When tetragonal silver gallium disulfide ((100) in-plane biaxial strain of +0.8%) is calculated with GW (G0W0 from HSE06), the theoretical bandgap is 2.6 eV. When unstrained AgGaS2 (chalcopyrite, I-42d) is measured, the band gap is 2.55 eV. We ran DFT-HSE06 on Ge3SbO4F3 (P1) (on the lattice of Ge3PO4F3) and found that its theoretical bandgap is 3.2 eV. When Ru₂RhAl (P4/mmm, No. 123) is calculated with DFT (LDA), the theoretical bandgap is 0.0 eV. When V₂CSb (P6₃/mmc, No. 194) ((0001) biaxial strain, ε∥ = +4.5%, ε⊥ = 0) is calculated with DFT-HSE06, the theoretical bandgap is 0.0 eV. When CuInSiTe4 (I-4) is calculated with DFT-HSE06, the theoretical bandgap is 1.9 eV. We ran r2SCAN+D3(BJ) on LaCu₃O₄ (Pm3̄n, No. 223) and found that its theoretical bandgap is 0.0 eV. When Rb2TlBr3 (Immm) (on the lattice of K2TlBr3) is calculated with DFT-HSE06, the theoretical bandgap is 4.4 eV. When fergusonite lutetium orthoniobate (+1% uniaxial strain parallel to [010]) is calculated with HSE12s+SOC, the theoretical bandgap is 5.6 eV. We ran DFT-r2SCAN on Sc₃NiZn₂ (P3̄m1, No. 164) and found that its theoretical bandgap is 0.0 eV. We ran rSCAN on TaRuCo₂ (P4/mmm, No. 123) and found that its theoretical bandgap is 0.0 eV. We ran DFT (LDA) on In5GaAs3Sb3 (Pmm2) and found that its theoretical bandgap is 0.0 eV. We ran DFT (LDA) on SnSeHBr (R3m, No. 160) and found that its theoretical bandgap is 0.0 eV. We ran CAM-B3LYP on Cs₂LiCrH₆ (P3̄m1, No. 164) (constrained to the Rb₂LiCrH₆ lattice) and found that its theoretical bandgap is 8.1 eV. When xenon (Fm3̄m, No. 225) is calculated with HSE06+D3, the theoretical bandgap is 7.4 eV. In experiments on Xe (solid), the band gap is 9.3 eV (solid, at zero pressure). We ran DFT-r2SCAN on PbMgAsO₄F (C2/c, No. 15) (constrained to the CaMgAsO₄F lattice) and found that its theoretical bandgap is 3.9 eV. When lead pyrotantalate (C2/m, No. 12) is calculated with DFT-HSE06, the theoretical bandgap is 4.1 eV. When Ti₃Co₂Au₃ (P6̄2m, No. 189) (pressure: 8 GPa) is calculated with PBEsol+DMFT, the theoretical bandgap is 0.0 eV. We ran HSE12 on stannous selenide (Pm3̄m, No. 221) and found that its theoretical bandgap is 0.0 eV. Experimentally, SnSe (Pnma) has a band gap of 0.9 eV (indirect). When Pd₇Al (Fm3̄m, No. 225) is calculated with DFT (LDA), the theoretical bandgap is 0.0 eV. We ran DFT (LDA) on ruthenium monophosphide (Immm, No. 71) and found that its theoretical bandgap is 0.0 eV. We ran WC on In₄AlP₄As (R3m, No. 160) ((112̄0) in-plane biaxial strain of +2%) and found that its theoretical bandgap is 0.2 eV. We ran DFT-r2SCAN on V₃S₂Se₄ (P3m1, No. 156) and found that its theoretical bandgap is 0.0 eV. We ran HSE12s on RuPt₄NiSi₄ (Amm2, No. 38) and found that its theoretical bandgap is 0.0 eV. We ran DFT-r2SCAN on B₇N₅P₂ (I4̄m2, No. 119) and found that its theoretical bandgap is 1.0 eV. When TaTiCo6 (Pmm2) (+2% biaxial strain in the (001) plane, other dimensions held) is calculated with DFT-PBEsol, the theoretical bandgap is 0.0 eV. We ran DFT-HSE06 on PuF3 (P63/mmc) and found that its theoretical bandgap is 3.7 eV. We ran HSEsol on Ga₂Al₃B₃N₈ (P6̄m2, No. 187) and found that its theoretical bandgap is 2.4 eV. When Ca₂HfGeO₆ (I4/m, No. 87) is calculated with GW (G0W0 from PBEsol), the theoretical bandgap is 6.6 eV. When CsKSn2As2 (P3m1) is calculated with DFT-HSE06, the theoretical bandgap is 0.7 eV. We ran HSE06+D3(BJ) on SnTe2 (R-3m) (at 2 GPa) and found that its theoretical bandgap is 0.0 eV. When Ga₂Al₂NAs₃ (P4̄m2, No. 115) ((001) in-plane biaxial strain of +2.25%) is calculated with vdW-DF, the theoretical bandgap is 0.7 eV. We ran DFT-r2SCAN on Ga5N2As2Sb (Cm) and found that its theoretical bandgap is 0.0 eV.